Computed values

transition-state theory on r²SCAN+rVV10 run on a-SiO2 with an OH site density of 4.1 sites/nm², reaction O-[C5H10F3Si]* + MoO2Cl2 → O-MoOCl2(O[C5H10F3Si])* at a full inhibitor layer of (dimethylamino)dimethyl(3,3,3-trifluoropropyl)silane (bound by SiMe2(C2H4CF3)(NMe2) + H* → SiC5H10F3* + C2H7N; 2.1 per nm²), less one molecule per cell,, 1.45 nm² cell, gas at 10 Pa (remark: not checked against measurements; one patch of a glass that a learned potential made; the product can fall back, so it assumes a further step that takes 1 s; the slab has a lower form; with estimated vibrations) finished: log10(net TOF / s⁻¹) at 250 °C, without competing reactions = -10.4, log10(net TOF / s⁻¹) at 400 °C, without competing reactions = -10.3, log10(net TOF / s⁻¹) at 550 °C, without competing reactions = -11.1
transition-state theory on optB88-vdW//r²SCAN+rVV10 run on pristine TiN(100), reaction RuO4 → RuO3* + O* at a full inhibitor layer of methanesulfonic acid (bound by MeSO3H → CH3SO3* + ½ H2; 5.6 per nm²), less one molecule per cell,, 1.78 nm² cell, gas at 10 Pa (remark: not checked against measurements; a higher saddle may lie on the way; no saddle was found; the product can fall back, so it assumes a further step that takes 1 s; the products lie above the transition state; with estimated vibrations) finished: log10(net TOF / s⁻¹) at 150 °C, without competing reactions = -17.9, log10(net TOF / s⁻¹) at 250 °C, without competing reactions = -14.5, log10(net TOF / s⁻¹) at 350 °C, without competing reactions = -12.2
transition-state theory on r²SCAN+rVV10 run on clean Ru(0001) surface, reaction HfCl4 → HfCl3* + Cl* at a full inhibitor layer of 1-octanethiol (bound by OctSH → C8H17S* + ½ H2; 5.7 per nm²), less one molecule per cell,, 1.57 nm² cell, gas at 10 Pa (remark: not checked against measurements; from a constrained structure, not a true saddle; the reference layer relaxed to a lower form; the top may be a constrained point on the way into the layer; with estimated vibrations) finished: log10(net TOF / s⁻¹) at 150 °C, without competing reactions = -13.9, log10(net TOF / s⁻¹) at 250 °C, without competing reactions = -11.4, log10(net TOF / s⁻¹) at 350 °C, without competing reactions = -9.6
transition-state theory on r²SCAN+rVV10 run on clean W(110) surface, reaction HfCl4 → HfCl3* + Cl* at a full inhibitor layer of ethanethiol (bound by EtSH → C2H5S* + ½ H2; 6.1 per nm²), less one molecule per cell,, 1.48 nm² cell, gas at 10 Pa (remark: not checked against measurements; from a constrained structure, not a true saddle; the product can fall back, so it assumes a further step that takes 1 s; the top may be a constrained point on the way into the layer; the top of the way in, as none of the reaction's own was located; with estimated vibrations) finished: log10(net TOF / s⁻¹) at 150 °C, without competing reactions = 1.2
transition-state theory on rev-vdW-DF2//r²SCAN+rVV10 run on a-HfO2 with an OH site density of 6.7 sites/nm², reaction HfCl4 → HfCl3* + Cl* at a full inhibitor layer of isopropanol (bound by iPrOH + OH* → C3H7O* + H2O; 5.0 per nm²), 1.19 nm² cell, gas at 10 Pa (remark: not checked against measurements; from a constrained structure, not a true saddle; includes a rearrangement of the surface; one patch of a glass that a learned potential made; other bonds change too; the product can fall back, so it assumes a further step that takes 1 s; with estimated vibrations) finished: log10(net TOF / s⁻¹) at 150 °C, without competing reactions = -14.1, log10(net TOF / s⁻¹) at 250 °C, without competing reactions = -11.7, log10(net TOF / s⁻¹) at 350 °C, without competing reactions = -10.2
transition-state theory on r²SCAN+rVV10 run on clean Cu(111) surface, reaction Si2Cl6 → Si(SiCl3)Cl2* + Cl* at a full inhibitor layer of aniline (bound by aniline → C6H6N* + ½ H2; 5.4 per nm²), less one molecule per cell,, 1.48 nm² cell, gas at 10 Pa (remark: not checked against measurements; the product can fall back, so it assumes a further step that takes 1 s; with estimated vibrations) finished: log10(net TOF / s⁻¹) at 250 °C, without competing reactions = -14.9, log10(net TOF / s⁻¹) at 400 °C, without competing reactions = -11.6, log10(net TOF / s⁻¹) at 550 °C, without competing reactions = -10.1